DFT results

When a free-standing 1.17 nm thick (001) film of TaAs [I41md] (8 atomic layers, unlike faces with the top one Ta-terminated, with 8.4 H atoms/nm² adsorbed in an ordered layer on the top face, 300 K, current along the more conductive in-plane <100> axis) is calculated with PBEsol on rescaled r2SCAN geometries (remark: not checked against measurements; for the clean film: a lower magnetic state may have been missed), the G_bal/G_bal,clean along the same crystal direction is 1.02.